We ran RPBE//rev-vdW-DF2 on the reaction N2H4* → 2 NH2* on Ru(0001) precovered with 1.3 cod per nm² (1.59 nm² cell, cod: 1,5-cyclooctadiene) (remark: not checked against measurements) and found that its energy of reaction with all species adsorbed separately is -1.67 eV. When O atom elimination from WOCl$_4$(AsH$_3$) upon gas-phase electron capture to leave the WCl$_4$(AsH$_3$)⁻ anion is calculated with CCSD(T)//ωB97X-D3(BJ) (remark: not checked against measurements; a large triples correction), the reaction threshold energy from thermochemistry at 0 K is 3.67 eV. When gaseous Zr(OMe)2 (name: dimethoxozirconium) is calculated with binary-encounter-Bethe (BEB) theory on G0W0 levels//ωB97X-D3(BJ) (remark: not checked against measurements; a ground state's spin is unsure; spin-contaminated), the electron-impact total ionization cross section (TICS) at 50 eV is 15.4 Å², the electron-impact total ionization cross section (TICS) at 70 eV is 16.0 Å², the electron-impact total ionization cross section (TICS) at 100 eV is 15.5 Å², the electron-impact total ionization cross section (TICS) at 200 eV is 12.3 Å², the electron-impact total ionization cross section (TICS) at 500 eV is 7.26 Å² and the electron-impact total ionization cross section (TICS) at 1000 eV is 4.41 Å². When $\mathrm{H_{i}}$ in h-boron nitride (P6$_3$/mmc) (total magnetization (μB): 1 for q = 0, 0 for q = -1) is calculated with HISS (remark: one charge is never the lowest (negative U); the carrier moves to other atoms on the way, and a lower barrier may exist; such barriers missed their lab check, and real ones can be far lower), the non-radiative hole-capture barrier by Marcus theory, starting from charge state -1 is 0.59 eV. When an O atom (bonded to 1 In and 2 Ga; 2.81 Å from the defect) at an O vacancy holding two H (charge +2; as one H on metal and a hydroxyl; the missing O was bonded to 3 Ga; nearest metals Ga at 2.0 Å, Ga at 2.1 Å, Ga at 2.3 Å, Ga at 2.8 Å and Ga at 3.1 Å) in amorphous In-Ga-O with In:Ga = 1:2 is calculated with r²SCAN (remark: such values missed their lab check; a learned potential made the glass), the nuclear quadrupole coupling constant C_Q of ¹⁷O is 5.97 MHz and the electric field gradient asymmetry parameter is 0.44. We ran LAK on r2SCAN geometries on an O atom (bonded to 3 In and 1 Zn; to 2 In and 1 Zn without the defect; 3.45 Å from the defect) at an O vacancy (charge +2; the missing O was bonded to 4 In; nearest metals In at 2.4 Å, In at 2.4 Å, In at 2.6 Å, In at 2.7 Å and In at 3.6 Å) in amorphous In-Zn-O with In:Zn = 5:1 (remark: such values missed their lab check; a learned potential made the glass) and found that its nuclear quadrupole coupling constant C_Q of ¹⁷O is 4.77 MHz. When an O atom (neighbours Ga at 1.86 Å (which has 4 O), Ga at 1.91 Å (4 O), Ga at 2.06 Å (5 O); 1.6 Å from the defect) at an O vacancy (charge +2; the missing O was bonded to 2 Ga and 1 Zn; nearest metals Ga at 2.0 Å, Ga at 2.1 Å, Zn at 2.5 Å, Ga at 3.6 Å and Zn at 3.7 Å) in amorphous Ga-Zn-O with Ga:Zn = 5:1 is calculated with LAK on r2SCAN geometries (remark: such values missed their lab check; a learned potential made the glass), the nuclear quadrupole coupling constant C_Q of ¹⁷O is 5.57 MHz and the electric field gradient asymmetry parameter is 0.24. When $\mathrm{Ir_{Ti}}$ in rutile titanium(IV) oxide (total magnetization (μB): 3 for q = +2, 2 for q = +1) is calculated with HSE (remark: depends on the cell's size; such values missed their lab check), the 0 K emission peak width (FWHM) for capture of a CBM electron by the +2 charge state is 0.53 eV. We ran r2SCAN+rVV10 on the band of the C-C stretch of CH bonded to two C (mixed with the C-C stretch of CH bonded to two C and Cu; bend of CH bonded to two C and Cu; one mode per cell) at the reacting site after the step RuCp2 → Ru(C5H5)* + C5H5* on bare Cu(111) (0.9 nm² cell) (remark: not checked against measurements; the product may have lower forms) and found that its per-cell infrared absorption intensity for light polarized normal to the surface is 0.0 km/mol. When C on Al's site next to Y on Al's site in α-Al2O3 (R-3c) (charge 0, spin 1/2, about C1 symmetry, nucleus: O with 1 C at 1.38 Å and 3 Al at 1.95 to 2.18 Å, 1.38 Å from the atom with the most spin) is calculated with HSE, the ¹⁷O isotropic hyperfine coupling constant is -14.0 MHz, the axial component of the ¹⁷O hyperfine tensor, (A∥ − A$_{iso}$)/2 is -13.4 MHz, the ¹⁷O NQCC is -8.85 MHz, the asymmetry parameter η is 0.23, the N↑ − N↓ in the atom's Voronoi cell is 0.066 electrons and the site-projected net spin of s character (PAW sphere) is 0.002 electrons. When the sublimation reaction 1/2 Pt$_2$(CO)$_2$Cl$_4$(s) = PtCCl$_2$O(g) (molecular crystal, sp. gr. P42/m, Z(primitive) = 2) is calculated with r2SCAN-D4//rev-vdW-DF2 (remark: the same calculation in rev-vdW-DF2 missed its lab check on differences between like compounds), the ΔE$_{sub}$ (static, no vibrations) is 161.8 kJ/mol and the latent heat of sublimation at 298 K is 156.3 kJ/mol. When *PtO(CH$_2$CHCH$_2$) → *Pt(CH$_2$CHCH$_2$) + *O over Pt(111) is calculated with r2SCAN+rVV10//rev-vdW-DF2 (remark: the same calculation in rev-vdW-DF2 missed its lab check), the reaction barrier measured from the adsorbed reactant is 0.02 eV. When WF$_6$ adsorbed on the amorphous Ta$_2$O$_5$ surface carrying 4.7 OH per square nanometre (associative (non-dissociative) adsorption at 0.79 nm⁻²) is calculated with r2SCAN+rVV10 (remark: one small patch, and a learned potential made the glass; the surface is metastable, as it has a lower form), the closest bonding distance of adsorbate W to surface O is 2.06 Å, the shortest H-bond distance r(H···F), surface O-H donor is 1.79 Å and the largest Δr(W–F) upon adsorption is 0.080 Å. When a Zn atom (bonded to 4 O; 3.75 Å from the defect) at an O vacancy (charge 0; the missing O was bonded to 2 In and 2 Zn; nearest metals In at 1.3 Å, Zn at 2.1 Å, In at 2.4 Å, Zn at 3.1 Å and Zn at 3.1 Å) in amorphous In-Ga-Zn oxide (In:Ga:Zn = 2:1:3) is calculated with r²SCAN (remark: not checked against measurements; a learned potential made the glass; with the core hole its sign may differ), the Zn 1s binding energy shift in the initial-state approximation, relative to the Zn mean in the pristine film is 0.07 eV and the initial-state Zn 1s core-level binding energy shift relative to the same atom in the defect-free structure is 0.08 eV. We ran PBEsol on HSE06 geometries on the $\mathrm{Va_{Ga}}$–$\mathrm{Sc_{Ga}}$ complex in wurtzite gallium mononitride (P6$_3$mc) (charge -1, spin 1, about Cs symmetry, nucleus: N with 2 Ga at 1.85 Å and 1 Sc at 1.97 Å, 3.4 Å from the atom with the most spin) and found that its isotropic ¹⁴N hfcc is 3.62 MHz, its ¹⁴N anisotropic hyperfine constant b (A∥ = a + 2b) is 3.22 MHz, its e²Qq/h (¹⁴N) is 1.49 MHz and its N↑ − N↓ in the atom's Voronoi cell is 0.150 electrons. We ran GGA-PBEsol on randomly placed Al vacancies in Ni3Al (Pm-3m) (12.0 per 100 lattice sites, or 48% of the Al sites, begun with parallel moments) (remark: the lattice partly rebuilt itself on relaxing; a cell changed shape, which a film might not allow) and found that its closest Al···Al contact is 2.59 Å, its minimum Al–Ni nearest-neighbor distance is 2.28 Å and its closest Ni···Ni contact is 2.24 Å.